DFT results

* Si-I, interstitial vanadium next to a gold substitutional, charge 0, spin 1, about C3v symmetry, nucleus: Au with 4 Si at 2.34 to 2.44 Å and 1 V at 2.58 Å, part of the defect, 2.58 Å from the atom with the most spin: r2SCAN on HSE06 geometries (remark: transition-metal guests' couplings missed their lab check) isotropic part of the ¹⁹⁷Au hyperfine tensor -13.9 MHz, dipolar part T of the ¹⁹⁷Au hyperfine coupling (A∥ = a_iso + 2T) -1.05 MHz